Simulation summary

InZn₃Cu₄La₂ in P-4m2, V_Cu× defect (site 3 of 3), 30-atom supercell, elemental reference states by DFT-r2SCAN => defect formation energy 0.57 eV
Ag₂KFrTe₂ in P-3m1, S_Te defect, site fraction 1/8 by BEEF-vdW (remark: doubtful: it includes the strain energy of another functional's geometry) => substitution energy 0.09 eV
WGaInO₆ in P-42₁m by r²SCAN+rVV10 => calculated smallest direct gap 1.946 eV
NaAsS₂ in C2/c by DFT-PBEsol => transverse speed of sound in a polycrystal 2.241 km/s, elastic Debye temperature 265.8 K
Cu₂AgPS₄ in Pmn2₁, Au_Ag defect, site fraction 1/4 by DFT-r2SCAN => lattice constant a 7.600 Å, lattice constant b 6.270 Å, lattice constant c 6.183 Å, mean distance from the doped site to its 4 nearest neighbours 2.521 Å, change in volume per atom -0.266 %
1T-titanium ditelluride, Ge_Ti defect, with 5.56% germanium by r²SCAN+rVV10 => density of states within about 0.4 eV of the Fermi level 0.419 states/eV per atom
Ba2LaNbO6 in C2/m, Cd substituting for Nb, 1 in 4 by DFT-r2SCAN => calculated gap between filled and empty levels 0.000 eV
InSc₂N₃ in Pmmm, V_Sc× defect (site 2 of 3), cell size N_atoms = 48 by mBEEF (remark: doubtful: the moment doesn't fit the electron count, so bands are partly filled on this k-mesh) => net spin moment of the cell 2.433 μB, largest spin moment on one atom 0.326 μB
Zn₂CuPd₉ in P4/mmm by DFT-PBEsol => density of states within about 0.4 eV of the Fermi level 0.848 states/eV per atom
Na3SmBr6 in R-3 by MS-B86bl (remark: doubtful: it includes the strain energy of another functional's geometry) => energy of formation -1.66 eV/atom
Ti4Nb4Ir in I4/mmm, (110) surface, 13.6 Å film by HSEsol => density of states within about 0.2 eV of the Fermi level 0.997 states/eV per atom
IrFe₄(110) surface in I4/m, slab thickness = 9.1 Å by PET-OMat-S (machine-learned potential) => surface energy 2.55 J/m2
GaVO₂(11-20) surface in R-3m, slab thickness = 4.1 Å by DFT-HSE06 (remark: doubtful: it includes the strain energy of another functional's geometry) => surface energy 0.92 J/m2
ordered SrZnGe₀.₅Sn₀.₅(11-20) surface in P-6m2, slab thickness = 8.9 Å by r²SCAN+rVV10 => electron affinity 3.22 eV
MAX-phase GaV₂C, Nb_V defect, site fraction 1/16 by HSEsol => density of states within about 0.4 eV of the Fermi level 0.390 states/eV per atom
CaIr2O6 in P-31m, (10-11) surface, 6.6 Å film by DFT-r2SCAN (remark: doubtful) => electron affinity 5.04 eV